compound; space group; theory; mean electron mass [electron masses]
RbTlGeI4; I4mm; r2SCAN+rVV10; 0.18
RbKCO3; C2/c; r²SCAN; 0.55